First-principles data

We ran DFT (r2SCAN) on RuAg6F12 in R-3 and found that its first-neighbor distance r(Ru–F) is 1.91 Å and its first-neighbor distance r(Ag–F) is 2.18 Å. We ran r2SCAN+rVV10 on TaCu3Te3S in R3m and found that its first-neighbor distance r(Ta–S) is 2.31 Å, its first-neighbor distance r(Cu–S) is 2.33 Å and its first-neighbor distance r(Cu–Te) is 2.59 Å. We ran DFT (r2SCAN) on HgRb2F4 in I4/mmm and found that its first-neighbor distance r(Hg–F) is 2.24 Å and its first-neighbor distance r(Rb–F) is 2.70 Å. We ran DFT (r2SCAN) on Ba3P4O13 in P-1 and found that its first-neighbor distance r(P–O) is 1.49 Å and its first-neighbor distance r(Ba–O) is 2.67 Å.